Calculated properties

Formula & Space group & Case & Theory & Remark & Result \\
\hline
CH3CHI adsorbed on Rh(111) precovered with 2.5 Me-amd per nm² & - & 1.57 nm² cell, Me-amd: N,N'-dimethylacetamidinate & rev-vdW-DF2 & - & net Bader charge on the adsorbate -0.12 e; work function change on adsorption -0.04 eV; highest harmonic wavenumber of the adsorbate 3015 cm-1 \\
CuInP2S6-type CuBiP2Se6 monolayer & - & in a form with the mobile ion in the middle plane, moved towards the other metal, on the polar form's lattice & r2SCAN+rVV10 & not checked against measurements & energy relative to the polar form 28.98 meV per 10-atom cell \\
amorphous mixed oxide of indium, gallium and zinc in the atomic proportions 2:1:2 & - & hydroxyl's O at interstitial H (charge +1) & r2SCAN ΔSCF & a learned potential made the glass; some sites aren't minima in HSE06; some sites include a lasting rearrangement of the glass & scatter (1σ) of the core-level O 1s binding-energy shift (over 28 sites) 0.38 eV \\
ordered Sc0.125Al0.875N & Cm & Sr at the Sc position, an ordered alloy & HSE & this charge state isn't settled & distance from the Sr atom to its nearest neighbour, N (charge +2) 2.29 Å; displacement of the Sr atom from the lattice site (charge +2) 0.08 Å; distance from the Sr atom to its nearest neighbour, N (charge +1) 2.25 Å; displacement of the Sr atom from the lattice site (charge +1) 0.17 Å; distance from the Sr atom to its nearest neighbour, N (charge 0) 2.27 Å; displacement of the Sr atom from the lattice site (charge 0) 0.17 Å \\
hydroxylated monoclinic ZrO2(001), with 7.5 bridging OH per nm², after replacing 5.6 OH per nm² by F & - & removal of one surface atom as ZrF4(g), 1.07 nm² cell & HSE06//r2SCAN+rVV10 & not checked against measurements; an upper bound & removal energy (at the easiest site found, with any ligands taken from the surface) 4.44 eV \\
4H-SiC & P63mc & F on C's site next to Mg on Si's site, 4H polytype, charge +1, on the Si site with 4 C at 1.88 to 1.89 Å and the C site with 4 Si at 1.88 to 1.90 Å, atom: Mg with 3 C at 2.05 to 2.07 Å and 1 F at 2.06 Å, part of the defect & PBEsol ΔSCF on r2SCAN geometries & such values missed their lab check, which had only other elements; the frozen core may make Mg's shifts 10 to 20% too large & core-level Mg 2p binding-energy shift (relative to Mg on Si's site at charge -2) 2.11 eV \\
AlH3(N(CH3)3) adsorbed on Al-terminated RuAl(100) precovered with 5.6 Cl per nm² & - & 1.07 nm² cell & RPBE//rev-vdW-DF2 & the same calculation in rev-vdW-DF2 missed its lab check on clean surfaces; the search may have missed a lower arrangement of the layer & adsorption energy (negative if bound) -2.02 eV; change in adsorption energy from the clean surface (positive if weaker) -0.75 eV \\
vacancy-compensated Y-doped ZrO2 (monoclinic, P21/c) with 12.5% Y on cation sites and 3.12% vacancies on O sites & - & clamped to the polar phase's (001) plane at -2% biaxial strain, in its own lowest orientation, one quasi-random Zr28Y4O62 cell & GGA-PBEsol & not checked against measurements & shortest edge of the pseudocubic cell 4.988 Å; middle edge of the pseudocubic cell 5.163 Å; longest edge of the pseudocubic cell 5.406 Å \\
wurtzite AlN & P63mc & Li on Al's site next to O on N's site, charge 0, spin 1/2, about Cs symmetry, nucleus: Al with 4 N at 1.87 to 1.89 Å, 1.89 Å from the atom with the most spin & r2SCAN on HSE06 geometries & - & quadrupole coupling eQVzz/h of ²⁷Al 3.37 MHz; net spin on the atom (in its Voronoi cell) -0.001 electrons \\
polar Pca2₁ HfO2 with cation-site fractions of 6.25% Ca and 12.5% Nb & - & stress-free, one quasi-random Hf26Nb4Ca2O64 cell, single domain, axis 1 the long one and 3 along the polarization as counted from fluorite & r²SCAN & not checked against measurements; linear only in small strains & elastic constant C44 81 GPa; elastic constant C55 74 GPa; elastic constant C66 119 GPa \\
gaseous RhHCl3F & - & - & PBE0-D3(BJ)//ωB97X-D3(BJ) & the singlet is spin-contaminated, so the true gap may be twice this; a species has a lower, rearranged form & energy of the singlet relative to the triplet 6.3 kJ/mol \\
amorphous mixed oxide of indium, gallium and zinc in the atomic proportions 5:1:6 & - & O atom (bonded to 1 In, 1 Ga and 2 Zn; 2.89 Å from the defect) at an O vacancy (charge +2; the missing O was bonded to 2 In and 2 Zn; nearest metals Zn at 2.2 Å, In at 2.2 Å, Zn at 2.6 Å, In at 2.6 Å and Ga at 3.3 Å) & LAK on r2SCAN geometries & such values missed their lab check; a learned potential made the glass & quadrupole coupling C_Q of ¹⁷O -3.08 MHz \\
SiH2Cl2* on Si-terminated C54-TiSi2(111) with 10.3 preadsorbed CH3* per nm² & - & 1.36 nm² cell & rev-vdW-DF2 & the surface itself rearranges; the layer rearranges into a lower form than its reference; an adsorbed state may be short-lived; the layer has a lower arrangement that the search missed; may include a further rebuilding of the surface & net Bader charge on the adsorbate -0.01 e; work function change on adsorption 0.26 eV; highest harmonic wavenumber of the adsorbate 2215 cm-1 \\
SiO2/4H-SiC(1-100) & - & Si atom (bonded to 4 O at 1.57 to 1.71 Å; 3.2 Å from the defect's centre; 2.0 Å into the amorphous SiO2 from the interface) at a Si dangling bond (backed by three C) (charge +1; 0.6 Å into the 4H-SiC from the interface) in a stack & HSE06 ΔSCF & atoms' shifts narrowly missed their lab check; one small model of the interface; the frozen core made Si's shifts 12% too large in test molecules; includes this model's interface dipole & core-level Si 2p binding-energy shift (relative to the mean line inside the 4H-SiC without the defect) 3.24 eV \\
GaN(0001) with 75% OH and 25% H2O on the top-layer Ga sites & - & surface O atom (bonded to H and Ga; accepting an H bond from N, donating an H bond to O; level with the adsorbate-free surface's top heavy atom) beside reacted SiMe3(NMe2) (turned into C5H16NSi (with H from the slab, with no bond to the surface)), coverage 0.95 per nm² & r2SCAN on r2SCAN+rVV10 geometries & the slab has an unscreened polarization field; the surface is metastable, as it has a lower form; other products may be lower & Bader charge of O (ground state) -1.31 e; Bader charge of O (with the core hole, counting its charge) -0.81 e \\
a-SiO2 (4.1 OH/nm²) & - & band of the rock of CH3 bonded to C (mixed with the C-C stretch of CH2 bonded to C and Si; wag of CH2 bonded to C and Si; the lower in wavenumber of 2 such; one mode per cell) at the reacting site before the step O-H* + O-Si(nPr)Cl2* → (O)2Si(nPr)Cl* + HCl (earlier: Si(nPr)Cl3 binds at O-H and loses Cl as HCl), 1.5 nm² cell & r2SCAN+rVV10 & one small patch, and a learned potential made the glass & share of the named motion in the band 39 % \\